crystal  system  functional  shortest Ga-S distance [Å]
one Ga atom on suspended single-layer 1H-MoS2 with two adjacent S2 double vacancies, each an empty column  where it lands  r2SCAN+rVV10  2.83